Computed values

Q: What does HISS+SOC give for the (001) facet of yttrium molybdenum nitride YMoN3 (C2/c) (5.8 Å film)?
A: The EA is 3.4 eV.

Task: estimate the r2SCAN+D4+SOC result for the (11-20) surface of Mg2STe (R3m) (8.5 Å film).
Answer: IP 5.8 eV

Task: estimate the r2SCAN+SOC result for the Sn_{In} defect (next to 4 Ag and 6 Au) in Au3Ag2In3 intermetallic (C2/m) (1 in 9) (remark: doubtful: it includes the strain energy of another functional's geometry).
Answer: ΔE_sub 0.4 eV

Task: estimate the DFT-HSE06 result for the neutral V_{Si} defect (site 2 of 2) in ordered Sn0.25Ge0.25Si0.5O2 (P2) (24-atom cell, from the pure elements).
Answer: defect formation enthalpy ΔHf 14.7 eV